Calculations on a (010)-oriented surface of HfAgRbTe3 [P2_1/m] (6.3 Å film) with GGA-PBEsol yield a work function of 4.30 eV.

Calculations on a neutral Al-on-Ti antisite (Al_Ti) (next to 6 Al, 2 Ga and 4 Ti) in Al5GaTi6 [C2/m] (36-atom cell, from the pure elements) with MACE-MPA-0 (machine-learned potential) yield a formation energy of 0.34 eV.

Calculations on Ca4SrBaF12 [C2/m] with GGA-PBE yield a mean distance from Ba to its 8 nearest neighbours of 2.620 Å and a mean distance from Sr to its 8 nearest neighbours of 2.511 Å.

With GGA-PBE, we obtain for N substituting for O in CuBiOTe [P4/nmm] (1 in 8) a substitution energy of 2.65 eV.

Calculations on a neutral W-on-Nb antisite (W_Nb) in WNbSi4 [C2/m] (36-atom cell) with GGA-PBE yield a density of states within about 0.4 eV of the Fermi level of 0.262 states/eV per atom.

Calculations on a sheet of GeSSe with HSE06@PBE (remark: doubtful) yield an electron affinity of 5.39 eV.

With HSE06@PBE, we obtain for a (111)-oriented surface of vacancy-ordered double perovskite SnRb2Br6 (6.1 Å film) an ionization potential of 7.20 eV.

Calculations on GdCl3 [P63/m] with MACE-MPA-0 (machine-learned potential) yield a formation energy of -2.40 eV per atom. In the lab, GdCl3 (P63/m) shows a formation enthalpy of -245.5 kcal/mol (298 K).

Calculations on a (110)-oriented surface of Si (5.8 Å film, hydrogen-capped) with GGA-PBE yield a theoretical band gap of 1.51 eV. In the lab, bulk Si (cubic, Fd-3m) shows a band gap of 1.12 eV (298 K).

Calculations on Fe4CoNi2 [R-3m] with PET-OMat-S (machine-learned potential) yield an elastic constant C44 of 43.16 GPa.

Calculations on Zn2CdMgSe2S2 [Cm] with DFT-LDA yield a formation energy of -0.86 eV per atom.

Calculations on Fe at the Mo position (Fe_Mo) in molybdenite (MoS2) [P6_3/mmc] (1 in 8) with HSE yield a net spin moment of the cell of 2 μB and a largest spin moment on one atom of 3.149 μB.

With GGA-PBEsol, we obtain for ZrSi2O6 [C222] a lattice constant a of 5.184 Å, a lattice constant b of 9.907 Å, a lattice constant c of 6.004 Å, a density of 2.621 g/cm³, a mean distance to the nearest neighbour of 1.658 Å and a mean distance from Zr to its 4 nearest neighbours of 1.946 Å.

With DFT-LDA, we obtain for neutral Cu at an interstitial site (Cu_i) in AlIn5N2Sb4 [Pm] (24-atom cell, from the pure elements) (remark: doubtful: it includes the strain energy of another functional's geometry) a formation energy of 0.63 eV.

With BLYP, we obtain for a 2D sheet of SnTiS2Se2 [Pm] (2 layers) a density of states within about 0.2 eV of the Fermi level of 0.215 states/eV per atom.

Calculations on a neutral W-on-Te antisite (W_Te) (next to 3 Cr) in CrWTe4 [P-6m2] (24-atom cell, from the pure elements) with PET-OMat-S (machine-learned potential) (remark: doubtful: it includes the strain energy of another functional's geometry) yield a formation energy of 3.78 eV.